DFT results

We ran PBE on the (010) face of Y2ScNbO7 [Cm] (4.8 Å thick film) and found that its E_vac − E_CBM is 1.80 eV.
We ran LDA on the (001) face of orthorhombic indium(II) sulfide (3.9 Å thick film) and found that its E_vac − E_CBM is 4.28 eV.
We ran PBEsol+D3(BJ) on the (11-20) face of Cs2HF [R-3m] (4.4 Å thick film) and found that its E_vac − E_CBM is 0.63 eV.
We ran LDA on the (11-20) face of ordered Ga0.5Al0.5N [P3m1] (4.8 Å thick film) and found that its E_vac − E_CBM is 4.30 eV.
We ran PBEsol on the (010) surface of HfTiO4 [P21/m] (5.5 Å film) and found that its E_vac − E_CBM is 3.80 eV.
We ran PBE on the (010) face of GeSi2N4 [P2_1/m] (7.4 Å thick film) and found that its E_vac − E_CBM is 4.79 eV.
We ran vdW-DF-C09 on a sheet of CdGeI4 [Pm] (1 layer) and found that its E_vac − E_CBM is 3.95 eV.
When the (001) face of rock salt zinc monoxide [Fm-3m] (19.2 Å thick film) is calculated with PBEsol, the E_vac − E_CBM is 4.35 eV. In the lab, ZnO (P63mc) shows an electron affinity of 4.2 eV (approximate).
We ran PBEsol on the (11-20) face of InGaAlSb3 [P3m1] (8.9 Å thick film) and found that its E_vac − E_CBM is 4.02 eV.
We ran PBE on the (11-20) face of Sn2GeSTe2 [P3m1] (8.4 Å thick film) and found that its E_vac − E_CBM is 3.92 eV.
When a sheet of Ge2SSe [Pmc21] (2 layers) is calculated with HSE06@PBE (remark: doubtful), the E_vac − E_CBM is 3.19 eV.
We ran HSE06 on a neutral vacancy on the Se sublattice in a sheet of gallium monoselenide (calculated in a cell of 32 atoms) (remark: doubtful) and found that its E_vac − E_CBM is 3.70 eV.